r²SCAN+rVV10 predicts that Mn adatom on a free-standing 1T-HfSe2 monolayer containing a single top-layer Se vacancy (at the saddle point for penetration through the sheet) (remark: the spin state depends on the k-mesh) has a Hirshfeld magnetic moment of Mn of 4.15 μB and a total spin moment of the cell of 3 μB.